Calculated properties

Q: What does r²SCAN give for B4N2AsP [P1] (remark: doubtful: it includes the strain energy of another functional's geometry)?
A: The energy relative to the composition-weighted average of B2NP and B2NAs in their Cm forms is 6.440 meV per atom.